Calculated properties

Ga$_2$Cr$_2$SeS$_5$ (space group Cm), alternating spin-up and spin-down (001) planes
functional: r²SCAN+rVV10
maximum local spin moment: 3.043 Bohr magnetons
E − E(FM start): 13.22 meV per Cr atom

S4VW (space group Cmm2)
functional: vdW-DF3-opt1
heat of formation: -1.03 eV per atom